rhombohedral InMg2O6Sb (R3, rhombohedral) by r2SCAN meta-GGA -> E_f -2.3 eV/atom
monoclinic CuSbTe (C2/m, monoclinic) by r2SCAN+rVV10 -> E_f 0.0 eV/atom